Q: What does DFT-r2SCAN give for LiHf2PTe2 (P-3m1)?
A: The mean atomic volume is 22.2 Å^3/atom.

Q: What does DFT-r2SCAN give for K2MnBH6 (P-3m1)?
A: The density is 2.31 g/cm³, the ΔE vs. competing phases is 223 meV/atom and the cohesive energy (E$_{coh}$) is 2.64 eV/atom.